trigonal Pb3Sn3S2Se4 (space group P-3m1, No. 164), +2.25% axial strain in the [1-100] direction
functional: hybrid DFT (HSE06)
computed bandgap energy: 0.00 eV

Cs2Cd2BrCl5 (space group Cm), on the lattice of Cs2Pb2BrCl5
functional: r²SCANh+SOC
computed bandgap energy: 3.70 eV

trigonal GeZr2S3Se3 (space group P3m1, No. 156), under biaxial strain of +0.75% in the (10-10) plane
functional: hybrid DFT (HSE06)
computed bandgap energy: 0.54 eV

orthorhombic Zr3VN4 (space group Pmm2, No. 25), same cell size and shape as Zr3TiN4
functional: hybrid DFT (HSE06)
computed bandgap energy: 0.00 eV

orthorhombic YBiO2Se (space group Cmcm, No. 63)
functional: revTPSS
computed bandgap energy: 1.54 eV

rhombohedral AlZn3 (space group R-3m, No. 166)
functional: DFT (r2SCAN)
computed bandgap energy: 0.00 eV

tetragonal MgTl2SiTe4 (space group I-42m, No. 121), +3% axial strain in the [100] direction
functional: hybrid DFT (HSE06)
computed bandgap energy: 1.18 eV

LiAgS (space group Cmme)
functional: B1WC
computed bandgap energy: 2.76 eV

trigonal AgSnGaF6 (space group P3, No. 143), under biaxial strain of -1.5% in the (0001) plane
functional: GLLB-SC
computed bandgap energy: 5.20 eV

hexagonal NaLiTe (space group P-62m, No. 189)
functional: DFT-PBEsol
computed bandgap energy: 2.21 eV

CH3Cl (space group Cmc21), at 3 GPa
functional: optB88-vdW
computed bandgap energy: 5.33 eV

cubic ZrZn2Ga (space group Fm-3m, No. 225)
functional: hybrid DFT (HSE06)
computed bandgap energy: 0.00 eV